{"formula": "La₃MgPd₂", "sg": "P4/mmm", "xc": "DFT-r2SCAN", "calculated bandgap energy [eV]": 0.0}
{"formula": "Y₅Rh₂Ir", "sg": "Pbam", "xc": "DFT-r2SCAN", "calculated bandgap energy [eV]": 0.0}
{"formula": "Ag₃RuBr₈", "sg": "C222", "xc": "DFT-HSE06", "calculated bandgap energy [eV]": 0.0}
{"formula": "Tl2TiW3O12", "sg": "R-3m", "xc": "DFT-HSE06", "calculated bandgap energy [eV]": 3.9}